In-Ga-O in the amorphous phase (In:Ga at. ratio 1:1), In atom (bonded to 5 O; 3.84 Å from the defect) at an O vacancy (charge +2; the missing O was bonded to 1 In and 3 Ga; nearest metals In at 2.0 Å, Ga at 2.3 Å, Ga at 2.5 Å, Ga at 2.6 Å and Ga at 2.9 Å) by DFT-r2SCAN (remark: not checked against measurements; a learned potential made the glass; without the cell's charged background, about 0.2 eV higher per unit of positive charge; with the core hole its sign may differ) => initial-state contribution to the In 1s binding energy shift from the average over In atoms in the defect-free film 0.19 eV, defect-induced initial-state shift in the In 1s binding energy of the same atom -0.05 eV
amorphous InGaZnO4 (cooled at 270 K/ps), In atom (bonded to 6 O; 2.68 Å from the defect) at interstitial H (charge +1; as a hydroxyl; nearest metals Zn at 2.4 Å, Zn at 2.6 Å, In at 2.7 Å, Ga at 3.0 Å and In at 3.0 Å) by DFT-r2SCAN (remark: not checked against measurements; a learned potential made the glass; includes a lasting rearrangement of the glass; without the cell's charged background, about 0.2 eV higher per unit of positive charge; with the core hole its sign may differ) => initial-state contribution to the In 1s binding energy shift from the average over In atoms in the defect-free film 0.13 eV, defect-induced initial-state shift in the In 1s binding energy of the same atom 0.31 eV